[r²SCAN] Ta3Nb2In in C2/m, #12: real part of the relative permittivity at 633 nm = -3.1, imaginary relative permittivity (2nk) at 633 nm = 23
[r²SCAN] Li3Ca2OsO6 in C2/m, #12: largest on-site spin moment (sphere-integrated) = 1.42 Bohr magnetons
[r²SCAN] C18H20N2NiO4 in P-1, #2: band gap E_g neglecting spin-orbit coupling (r2SCAN) = 1.81 eV
[r²SCAN] ZrCuAuAl in P63mc: shortest Cu–Al bond length = 2.56 angstrom, shortest Au–Al bond length = 2.65 angstrom, shortest Zr–Cu bond length = 2.83 angstrom
[r²SCAN] LaAuZn2Ge in I4mm, #107: Im ε_inter at ħω = 0.5 eV = 25, Im ε_inter at ħω = 0.75 eV = 22, Im ε_inter at ħω = 1 eV = 15, Im ε_inter at ħω = 1.25 eV = 16, Im ε_inter at ħω = 1.5 eV = 25, Im ε_inter at ħω = 2 eV = 23
[r²SCAN] ZrIr4Zn2Sn in P4/mmm, #123: unscreened Drude ħω_p = 4.16 eV, minimum unscreened plasma energy over polarizations = 3.66 eV, energy of the lowest plasmon mode = 18.79 eV, solar absorptivity of the opaque material = 44 %, VLT (10 nm film) = 24 %, bandwidth of hyperbolic dispersion = 0.00 eV
[r²SCAN+rVV10] BaSnAs2 in I-42d: E_hull = 51 meV/atom, E_coh = 3.70 eV/atom, calculated density = 5.42 g/cc, formation energy per atom including spin-orbit coupling = -0.744 eV/atom
[r²SCAN+rVV10] Ba2CaGa2P4 in C2/m, #12: m* of holes at 8° from the c-axis = 0.51 m_0, hole mass along the b-axis = 0.53 m_0, m_h at 8° to the (100) plane normal = 3.1 m_0
[r²SCAN] MgSnP2O7 in P21/c, #14: calculated minimum vertical band gap in the presence of SOC = 4.18 eV
[r²SCAN shifted to the HSE06 gap] BaRh2O4 in Pmmn: n(0) = 2.32, high-frequency relative permittivity = 5.37, n at 589 nm = 2.43, long-wavelength birefringence = 0.202, 589 nm birefringence = 0.250, Abbe number = 15
[r²SCAN] ErNiAl2 in Cmcm, #63 (remark: 4f levels left out): calculated band gap E_g = 0.0 eV
[r²SCAN] MnFePt4Ga2 in P4/mmm, #123: calculated density = 14.8 g/cc
[r²SCAN+rVV10] C14H24CuN2O10S4 in P-1, #2: shortest H–O bond length = 0.97 angstrom, shortest H–C bond length = 1.08 angstrom, shortest N–C bond length = 1.34 angstrom, shortest C–C bond length = 1.38 angstrom, shortest O–S bond length = 1.46 angstrom, shortest Cu–O bond length = 1.99 angstrom
[r²SCAN] Ba7In10 in R-3m, #166: plasma frequency = 1.65 eV, square root of the mean-square Fermi velocity = 2.97 ×10⁵ m/s, λ × ρ_0 = 58.0 ×10⁻¹⁶ Ω m², smallest intraband plasma frequency = 1.39 eV, Drude plasma energy (maximum over directions) = 1.77 eV, ρλ product along the best axis = 51.4 ×10⁻¹⁶ Ω m²
[r²SCAN+rVV10] KGaSnTe3 in Cmcm, #63: DOS at E_F = 0.055 per eV per atom
[r²SCAN+rVV10] InZrCl5 in C2/c, #15: cell volume per atom = 28 Å³ per atom